First-principles data

We ran B3PW91 on Cd substituting for Al in CaAlTaO5 (space group C2/c) (1 in 4) and found that its calculated widest gap near the Fermi level is 3.866 eV, its calculated gap between filled and empty levels is 1.004 eV, its net spin moment of the cell is 1 μB and its largest spin moment on one atom is 0.297 μB.
We ran vdW-DF-C09 on a (0001)-oriented surface of Rh4NiSi2 (space group R-3m, #166) (13.1-Å-thick slab) (remark: doubtful: it includes the strain energy of another functional's geometry) and found that its surface energy is 2.31 J/m².
When Gd2Si2O7 (gadolinium disilicate) (space group P2_1/c, #14) is calculated with DSH, the calculated widest gap near the Fermi level is 8.078 eV, the calculated gap between filled and empty levels is 8.078 eV and the largest spin moment on one atom is 6.979 μB.
We ran vdW-DF2 on a neutral Pd vacancy defect (next to 2 Au, 4 In and 6 Pd) in Pd5AuIn2 (space group I4/mmm, #139) (32 atoms per supercell, pure elements as reference) (remark: doubtful: it includes the strain energy of another functional's geometry) and found that its formation energy is 0.00 eV.
We ran r2SCAN+D3(BJ) on a Sn-for-Si substitution in K2NiF4-type calcium orthosilicate (substituted fraction x = 1/9) and found that its calculated widest gap near the Fermi level is 4.919 eV and its calculated gap between filled and empty levels is 4.919 eV.
We ran DFT (PBEsol) on V3W (space group P4/mmm, #123) and found that its density of states within about 0.4 eV of the Fermi level is 1.314 states/eV per atom.
We ran EAM (force field) on TiCoAgAl (space group P4mm, #99) (remark: doubtful: it relaxed to a cell whose proportions differ from the given one's by over 8%) and found that its elastic constant C44 is 48.39 GPa, its Poisson's ratio (Hill average) is 0.345, its longitudinal speed of sound in a polycrystal is 4.974 km/s, its transverse speed of sound in a polycrystal is 2.417 km/s and its elastic Debye temperature is 322.6 K.
When a (110)-oriented surface of KBaHgSb (space group F-43m, #216) (5.8-Å-thick slab) is calculated with PET-OMat-S (machine-learned potential), the surface energy is 0.26 J/m².
We ran rev-vdW-DF2 on H6Cd2SeSBr6 (space group P1, #1) and found that its formation energy is -0.51 eV per atom.
We ran hybrid DFT (HSE06) on a neutral Zr vacancy defect (site 2 of 2) in ordered Hf0.5Zr1.5VN3 (space group P-1, #2) (cell size N_atoms = 24) and found that its density of states within about 0.4 eV of the Fermi level is 0.089 states/eV per atom, its spin polarisation near the Fermi level is -75.35 %, its net spin moment of the cell is 8 μB and its largest spin moment on one atom is 1.951 μB.
When BaPdO3 (space group P6_3mc, #186) is calculated with mBEEF (remark: doubtful), the hole mass (harmonic mean over directions) is 3.505 m_e.
When the (100) surface of Cs2CaI4 (space group I4/mmm) (15.1 Å film) is calculated with DFT (r2SCAN), the ionization potential is 5.67 eV.